Q: What does DFT (PBE) give for a sheet of SeSn (in-plane ε_xx = ε_yy = +1.5%)?
A: The mean distance to the nearest neighbour is 2.707 Å, the height between the outermost atoms is 2.720 Å, the shortest distance from Se to its first shell of neighbours is 2.707 Å and the longest distance from Se to its first shell of neighbours is 3.097 Å.

Q: What does DFT (PBE) give for hexagonal Fe5Pd (space group P-6m2) (at the lattice parameters of PdNi5)?
A: The mean distance to the nearest neighbour is 2.514 Å and the mean distance from the Fe site to its 12 nearest neighbours is 2.550 Å.

Task: estimate the DFT (PBEsol) result for HfPtSi2 (space group Pmn21) (on the lattice of TiPtSi2).
Answer: mean distance to the nearest neighbour 2.494 Å and mean distance from the Hf site to its 10 nearest neighbours 2.710 Å

Task: estimate the DFT (PBE) result for alpha-CK2O3 (space group P6_3/mmc) (+3% strain along [0001], no Poisson relaxation).
Answer: mean distance to the nearest neighbour 1.814 Å, shortest distance from K to its first shell of neighbours 2.742 Å and longest distance from K to its first shell of neighbours 2.917 Å

Q: What does PBE+D3(BJ) give for Pt3TeSe5 (space group P3m1) (+4.5% biaxial strain in the (0001) plane, other dimensions held)?
A: The mean distance to the nearest neighbour is 2.607 Å, the shortest distance from Pt to its first shell of neighbours is 2.592 Å and the longest distance from Pt to its first shell of neighbours is 2.669 Å.

Task: estimate the DFT-LDA result for SbPO5 (space group C2/c) (+3.6% shear strain between [010] and [100]).
Answer: mean distance to the nearest neighbour 1.644 Å, shortest distance from Sb to its first shell of neighbours 1.914 Å and longest distance from Sb to its first shell of neighbours 2.012 Å

Q: What does DFT (PBEsol) give for orthorhombic ordered In0.75Al0.25Sb (space group Pmm2) (+1.5% (100) biaxial strain, out-of-plane dimension fixed)?
A: The mean distance to the nearest neighbour is 2.765 Å, the shortest distance from In to its first shell of neighbours is 2.822 Å and the longest distance from In to its first shell of neighbours is 2.852 Å.

Task: estimate the DFT (PBEsol) result for tetragonal AlBa2O6Ta (space group P4/mmm) (+2% (100) biaxial strain, out-of-plane dimension fixed).
Answer: mean distance to the nearest neighbour 2.146 Å, shortest distance from Ta to its first shell of neighbours 1.986 Å and longest distance from Ta to its first shell of neighbours 2.039 Å